DFT results

cubic InSb7 in Im-3m by r²SCAN (remark: doubtful: the cell and its end members may not have kept one structure) → mixing enthalpy (reference states: In and Sb, both in space group I4/mmm) -10.81 meV per atom